Simulation summary

| compound | space group | system | theory | result | measured |
|---|---|---|---|---|---|
| ZnWO4 | P21/c, no. 14 | (001) surface plane, 7.7-Å-thick slab | r2SCAN | electron affinity 4.88 eV | - |
| Y3Ni2AuIn3 | P31m, no. 157 | - | r2SCAN-L | density of states within about 0.4 eV of the Fermi level 0.601 states/eV per atom | - |
| gamma-CuI | F-43m, no. 216 | - | HSE06 | calculated band gap 2.64 eV | band gap 3.06 eV (sphalerite, 298 K) |
| Mg2SnZnO4 | Pm, no. 6 | neutral O vacancy defect (next to 1 Mg, 2 Sn and 1 Zn), supercell size: 32 atoms, reference: pure elements | MACE-MPA-0 (machine-learned potential) | defect formation energy 3.39 eV | - |
| NiBiTe | Pmn21, no. 31 | (100) surface plane, 11.9-Å-thick slab | MS-B86bl | calculated band gap 0.00 eV | - |
| CaPt7Bi2P2 | I4/mmm | Cu substituting for Pt (12-fold site), 1 in 14 | r2SCAN | substitution energy 0.92 eV | - |
| MnPt12In3 | P4/mmm, no. 123 | neutral In vacancy defect (site 1 of 2), supercell size: 32 atoms, reference: pure elements | SevenNet-l3i5 (machine-learned potential) | defect formation energy 2.39 eV | - |
| ZrNbFe2P2 | Pmn21, no. 31 | - | MS0 | density of states within about 0.4 eV of the Fermi level 0.573 states/eV per atom | - |
| Au3Ag7 | P-1, no. 2 | Ni atom occupying an Au lattice site (next to 10 Ag and 2 Au), site fraction 1/9 | HSE06 | density of states within about 0.4 eV of the Fermi level 0.224 states/eV per atom | - |
| CsLi2YBr6 | P1, no. 1 | Cd atom occupying a Li lattice site (site 2 of 2), site fraction 1/6 | PBEsol | substitution energy 2.99 eV | - |
| MgCd4SeTe4 | Cm | S substituting for Te (site 3 of 4), 1 in 12 | r2SCAN | calculated widest gap near the Fermi level 0.945 eV; calculated gap between filled and empty levels 0.945 eV | - |
| Co8Ni2Pt | C2/m, no. 12 | - | HSE06 | density of states within about 0.4 eV of the Fermi level 0.355 states/eV per atom; spin polarisation near the Fermi level -40.90 % | - |
| MgCd3Ti4N8 | P1 | - | optB88-vdW | hole mass (harmonic mean over directions) 1.200 m_e | - |
| Ba3Si2As4 | C2/c, no. 15 | Sb atom occupying an As lattice site (next to 2 Si), site fraction 1/16 | PBEsol | substitution energy 0.55 eV | - |
| ScIn7N8 | C2/m, no. 12 | O atom occupying a N lattice site (site 1 of 4), site fraction 1/16 | PBEsol | substitution energy -2.42 eV | - |
| ZrPdIn2 | Cmcm, no. 63 | - | PBEsol+DMFT | largest lasting moment of a d shell in the paramagnet 0.012 μB; largest instantaneous moment of a d shell 0.732 μB; mass enhancement of the quasiparticles 1.005 | - |